When the 119Sn Mössbauer spectrum of full-Heusler Co₂HfSn is calculated with r2SCAN meta-GGA, the δ(Sn) relative to CaSnO₃ or SnO₂ is 1.15 mm/s and the quadrupole splitting (QS) at the Sn site is 0.00 mm/s.

We ran r2SCAN meta-GGA on the 119Sn Mössbauer spectrum of Y5Ga2Sn2 (Cmce) and found that its δ(Sn) relative to CaSnO₃ or SnO₂ is 1.92 mm/s, its quadrupole splitting (QS) at the Sn site is -1.12 mm/s, its main component Vzz of the EFG tensor at Sn is 13.5 ×10²¹ V/m² and its quadrupole asymmetry parameter for tin is 0.09.

We ran r2SCAN meta-GGA on the 119Sn Mössbauer spectrum of In15SnO24 (C2) and found that its δ(Sn) relative to CaSnO₃ or SnO₂ is 0.42 mm/s, its quadrupole splitting (QS) at the Sn site is 0.45 mm/s, its main component Vzz of the EFG tensor at Sn is -4.92 ×10²¹ V/m² and its quadrupole asymmetry parameter for tin is 0.81.

When the 119Sn Mössbauer spectrum of InSnBr₃ (R3̄, #148) is calculated with r2SCAN+rVV10, the δ(Sn) relative to CaSnO₃ or SnO₂ is 3.82 mm/s, the quadrupole splitting (QS) at the Sn site is 0.83 mm/s, the main component Vzz of the EFG tensor at Sn is -10.0 ×10²¹ V/m² and the quadrupole asymmetry parameter for tin is 0.00.

When the 119Sn Mössbauer spectrum of BeSnCl4 (Pmn21) is calculated with r2SCAN+rVV10, the δ(Sn) relative to CaSnO₃ or SnO₂ is 4.13 mm/s, the quadrupole splitting (QS) at the Sn site is -0.72 mm/s, the main component Vzz of the EFG tensor at Sn is 8.52 ×10²¹ V/m² and the quadrupole asymmetry parameter for tin is 0.37.

When the 119Sn Mössbauer spectrum of Fe₂Ni₈Sn (C2/m, #12) is calculated with r2SCAN meta-GGA, the δ(Sn) relative to CaSnO₃ or SnO₂ is 1.35 mm/s, the quadrupole splitting (QS) at the Sn site is 0.24 mm/s, the main component Vzz of the EFG tensor at Sn is -2.81 ×10²¹ V/m² and the quadrupole asymmetry parameter for tin is 0.55.

When the 119Sn Mössbauer spectrum of SnGeSe₂ (R3m, #160) is calculated with r2SCAN+rVV10, the δ(Sn) relative to CaSnO₃ or SnO₂ is 3.33 mm/s, the quadrupole splitting (QS) at the Sn site is 0.81 mm/s, the main component Vzz of the EFG tensor at Sn is -9.72 ×10²¹ V/m² and the quadrupole asymmetry parameter for tin is 0.00.

We ran r2SCAN meta-GGA on the 119Sn Mössbauer spectrum of SnTaV3O12 (R3c) and found that its δ(Sn) relative to CaSnO₃ or SnO₂ is -0.16 mm/s, its quadrupole splitting (QS) at the Sn site is -0.05 mm/s, its main component Vzz of the EFG tensor at Sn is 0.62 ×10²¹ V/m² and its quadrupole asymmetry parameter for tin is 0.00.

When the 119Sn Mössbauer spectrum of Y₂Pd₄Ga₃Sn (P4̄m2, #115) is calculated with r2SCAN meta-GGA, the δ(Sn) relative to CaSnO₃ or SnO₂ is 1.62 mm/s, the quadrupole splitting (QS) at the Sn site is 0.81 mm/s, the main component Vzz of the EFG tensor at Sn is -9.74 ×10²¹ V/m² and the quadrupole asymmetry parameter for tin is 0.00.

When the 119Sn Mössbauer spectrum of Ba₂SnGe (P2₁/m, #11) is calculated with r2SCAN meta-GGA, the δ(Sn) relative to CaSnO₃ or SnO₂ is 2.00 mm/s, the quadrupole splitting (QS) at the Sn site is 1.87 mm/s, the main component Vzz of the EFG tensor at Sn is -20.7 ×10²¹ V/m² and the quadrupole asymmetry parameter for tin is 0.74.

We ran r2SCAN+rVV10 on the 119Sn Mössbauer spectrum of Sr₂BiSnS₅ (Cmc2₁, #36) and found that its δ(Sn) relative to CaSnO₃ or SnO₂ is 2.34 mm/s, its quadrupole splitting (QS) at the Sn site is 1.19 mm/s, its main component Vzz of the EFG tensor at Sn is 12.5 ×10²¹ V/m² and its quadrupole asymmetry parameter for tin is 0.98.

When the 119Sn Mössbauer spectrum of ZnSnF₆ (P3̄1c, #163) is calculated with r2SCAN meta-GGA, the δ(Sn) relative to CaSnO₃ or SnO₂ is -0.33 mm/s, the quadrupole splitting (QS) at the Sn site is 0.13 mm/s, the main component Vzz of the EFG tensor at Sn is -1.54 ×10²¹ V/m² and the quadrupole asymmetry parameter for tin is 0.00.

When the 119Sn Mössbauer spectrum of ZrSnTe₄ (Cmc2₁, #36) is calculated with r2SCAN+rVV10, the δ(Sn) relative to CaSnO₃ or SnO₂ is 2.49 mm/s, the quadrupole splitting (QS) at the Sn site is 1.65 mm/s, the main component Vzz of the EFG tensor at Sn is -19.6 ×10²¹ V/m² and the quadrupole asymmetry parameter for tin is 0.32.

When the 119Sn Mössbauer spectrum of Na₂CdSnSe₂S₂ (C2, #5) is calculated with r2SCAN+rVV10, the δ(Sn) relative to CaSnO₃ or SnO₂ is 1.43 mm/s, the quadrupole splitting (QS) at the Sn site is -0.59 mm/s, the main component Vzz of the EFG tensor at Sn is 6.90 ×10²¹ V/m² and the quadrupole asymmetry parameter for tin is 0.38.

We ran r2SCAN meta-GGA on the 119Sn Mössbauer spectrum of Ti₃SnB (P6₃/mmc, #194) and found that its δ(Sn) relative to CaSnO₃ or SnO₂ is 1.52 mm/s, its quadrupole splitting (QS) at the Sn site is 0.24 mm/s, its main component Vzz of the EFG tensor at Sn is -2.88 ×10²¹ V/m² and its quadrupole asymmetry parameter for tin is 0.00.

When the 119Sn Mössbauer spectrum of La8Ag2Sn (C2/m) is calculated with r2SCAN meta-GGA, the δ(Sn) relative to CaSnO₃ or SnO₂ is 1.86 mm/s, the quadrupole splitting (QS) at the Sn site is 0.57 mm/s, the main component Vzz of the EFG tensor at Sn is -6.91 ×10²¹ V/m² and the quadrupole asymmetry parameter for tin is 0.08.